First-principles data

Crystal & Symmetry & Case & Functional & Remark & Effective mass m* of electrons along the axis of smallest mass from the HSE06 hybrid functional [m0] & Largest principal electron effective mass (HSE06) [m0] & Assured DOS mass m$_{d}$* for electrons from HSE06 [m0] & HSE06 Fermi surface complexity factor for electrons & Assured N$_{v}$*K* for electrons (HSE06) & Smallest HSE06 direct gap between the first and second conduction bands near the band edge [eV] \\
\hline
AlGa$_{2}$IrO$_{6}$ & P2$_{1}$/m & carriers: electrons & HSE06 hybrid DFT & - & 0.35 & 0.37 & 0.35 & 1 & 1 & 0.76 \\
kotoite-type B$_{2}$Cd$_{3}$O$_{6}$ & - & carriers: electrons & HSE06 hybrid DFT & - & 0.37 & 0.42 & 0.39 & 1 & 1 & 1.88 \\
STeTh & Pnma & carriers: electrons & HSE06 hybrid DFT & - & 0.56 & 0.71 & 0.74 & 1.3 & 1.3 & 0.76 \\
AlGa$_{3}$O$_{6}$ & P2$_{1}$/m & carriers: electrons & HSE06 hybrid DFT & - & 0.30 & 0.35 & 0.32 & 1 & 1 & 1.64 \\
Ge$_{3}$Nd$_{2}$O$_{9}$ & P$\bar{1}$ & carriers: electrons & HSE06 hybrid DFT & without spin-orbit coupling & 0.39 & 0.53 & 0.42 & 1 & 1 & 1.51 \\
Al$_{7}$N$_{6}$O$_{2}$Rb & I$\bar{4}$m2 & carriers: electrons & HSE06 hybrid DFT & - & 0.38 & 2.07 & 0.49 & 1.7 & 1.1 & 0.08 \\
sanbornite (BaO$_{5}$Si$_{2}$) & - & carriers: electrons & HSE06 hybrid DFT & - & 0.47 & 0.50 & 0.48 & 1 & 1 & 0.79 \\
Ba$_{4}$Ge$_{5}$O$_{20}$Si$_{3}$ & P1 & carriers: electrons & HSE06 hybrid DFT & - & 0.48 & 0.57 & 0.51 & 1 & 1 & 0.74 \\
Ga$_{2}$O$_{8}$SbTa & Pc & carriers: electrons & HSE06 hybrid DFT & - & 0.38 & 0.53 & 0.43 & 0.9 & 0.9 & 0.45 \\
Al$_{2}$BaCl$_{2}$Ge$_{2}$Mg$_{3}$O$_{10}$ & C2 & carriers: electrons & HSE06 hybrid DFT & - & 0.38 & 0.42 & 0.39 & 1 & 1 & 1.45 \\
Ga$_{2}$O$_{5}$Si & Pnma & carriers: electrons & HSE06 hybrid DFT & - & 0.33 & 0.41 & 0.37 & 1 & 1 & 2.55 \\
pseudowollastonite-type BaGeO$_{3}$ & C2/c & carriers: electrons & HSE06 hybrid DFT & - & 0.45 & 0.47 & 0.45 & 1 & 1 & 1.24 \\